Simulation summary

Crystal  Symmetry  Method  Remark  Result
rhombohedral ScSn4V6  R-3m  r2SCAN meta-GGA  With all its spins parallel, the crystal lies 40 meV per spin above this order in r2SCAN, which is far more than in the model. So its spins don't follow the model, and none of these values can be relied on  Curie–Weiss temperature 2020 K
Ca16Si17N34  F-43m  r2SCAN meta-GGA  -  V/N 12.6 Å3/atom
monoclinic STeTl4  C2/c  r2SCAN+rVV10  -  E_f -0.35 eV atom⁻¹
cubic Ag8Ca19N7  Fm-3m  r2SCAN meta-GGA  -  average Bader volume per Ca atom 15.4 Å^3; average Bader volume per Ag atom 40.8 Å^3; average Bader volume per N atom 19.8 Å^3
tetragonal CuTe2Zn  I-42d  r2SCAN+rVV10  -  interband ε_2 at 3 eV 1.2; interband ε_2 at 5 eV 13
monoclinic FeGe2O7Y  C2/m  r2SCAN+U  -  E above hull 24 meV per atom; calculated density 4.90 g/cm3
monoclinic C6CoCs2KN6  P21/c  HSE06 hybrid DFT  -  calculated bandgap energy 6.92 eV
rhombohedral La8OP3Te4  R-3m  r2SCAN+rVV10  -  average Bader volume per La atom 23.6 Å^3; average Bader volume per P atom 31.6 Å^3; average Bader volume per O atom 18.1 Å^3; average Bader volume per Te atom 40.8 Å^3
triclinic F6MnV  P-1  r2SCAN+U  -  average QTAIM charge of Mn 1.75 e; average QTAIM charge of V 2.45 e; average QTAIM charge of F -0.70 e
tetragonal AuFeZr4  P4/mcc  r2SCAN meta-GGA  -  V/N 20.2 Å3/atom
monoclinic Ir2Mn2Rh3  C2/m  r2SCAN meta-GGA  -  ρλ product along the least favorable axis 19.2 ×10⁻¹⁶ Ω m²
monoclinic CuPd4Ti  C2/m  r2SCAN meta-GGA  -  plasma frequency 4.03 eV; root-mean-square Fermi velocity 4.74 ×10⁵ m/s; product of resistivity and mean free path 15.4 ×10⁻¹⁶ Ω m²; ω_p,min 3.25 eV; maximum plasma frequency 4.81 eV; ρ_0λ along the best axis 12.1 ×10⁻¹⁶ Ω m²
monoclinic FeLaMgO6Sn  Pc  r2SCAN+U  -  first-neighbor distance r(Fe–O) 1.98 Å; first-neighbor distance r(Sn–O) 2.04 Å; first-neighbor distance r(Mg–O) 2.14 Å; first-neighbor distance r(La–O) 2.33 Å
trigonal As2Be2Mg  P-3m1  r2SCAN shifted to the HSE06 gap  -  calculated E_onset − E_g 2.41 eV; photon energy at which the direct absorption coefficient reaches 10 μm⁻¹ 3.57 eV; α_dir(589 nm) 0.00 per μm; limiting efficiency of a 0.5-micrometre-thick solar cell based on the direct absorption spectrum 0.4 %
orthorhombic CaCuGdSe2Te  Cmcm  r2SCAN+rVV10  -  m_h* (∥ a) 0.23 m0; effective hole mass along the crystallographic c axis 1.3 m0; m_h* along b 42 m0
Pb2MgBr6  C2/m  r2SCAN+rVV10  -  electric field gradient (EFG) V_zz at lead nuclei 6.62 ×10²¹ V/m²; quadrupole asymmetry parameter for lead 0.93; electric field gradient (EFG) V_zz at magnesium nuclei 0.37 ×10²¹ V/m²; quadrupole asymmetry parameter for magnesium 0.09; absolute value of eQV_zz/h at the magnesium nucleus 1.80 MHz; highest nuclear quadrupole resonance frequency of magnesium 0.540 MHz